crystal & symmetry & theory & result \\
\hline
RbKMnF6 & F-43m & r²SCAN+U & electron DOS effective mass 4.5 m_e; effective density of states in the conduction band at 300 K 2.4e+20 cm⁻³; energy offset of the next same-spin conduction band 0.15 eV; separation between E$_c$↑ and E$_c$↓ 0.70 eV; m$_h$ 22 m_e; hole DOS mass m$_{dh}$ 25 m_e \\
barium uranate(IV) & Imma & r²SCAN+U & electron DOS effective mass 2.6 m_e; effective density of states in the conduction band at 300 K 1.1e+20 cm⁻³; energy offset of the next same-spin conduction band 0.02 eV; m$_h$ 5.8 m_e; hole DOS mass m$_{dh}$ 5.9 m_e; effective density of states in the valence band at 300 K 3.6e+20 cm⁻³ \\
Au$_2$Al$_2$Se$_3$S & C2 & r2SCAN meta-GGA & electron DOS effective mass 0.55 m_e; effective density of states in the conduction band at 300 K 1e+19 cm⁻³; splitting between the lowest and second-lowest conduction bands 0.10 eV; m$_h$ 1.5 m_e; hole DOS mass m$_{dh}$ 2.3 m_e; effective density of states in the valence band at 300 K 8.6e+19 cm⁻³ \\
AgMgF$_3$ & Pnma & r2SCAN meta-GGA & electron DOS effective mass 0.49 m_e; effective density of states in the conduction band at 300 K 8.6e+18 cm⁻³; splitting between the lowest and second-lowest conduction bands 2.70 eV; m$_h$ 10 m_e; hole DOS mass m$_{dh}$ 23 m_e; effective density of states in the valence band at 300 K 2.7e+21 cm⁻³ \\